r2SCAN with semicore states run on amorphous InGaZnO4 of low density (5.24 g/cm³), O atom (bonded to 1 In and 2 Ga at 1.86 to 2.12 Å), defect-free, quenched sample 8 (remark: such values missed their lab check; a learned potential made the glass) finished: oxygen-17 quadrupolar coupling C_Q = 5.30 MHz